First-principles data

Compound; Symmetry; Method; Electronic density of states near the Fermi level (within about 0.4 eV) [states/eV per atom]
beta1-Cu3Al; Fm-3m; r2SCAN+D3(BJ)-ATM; 0.262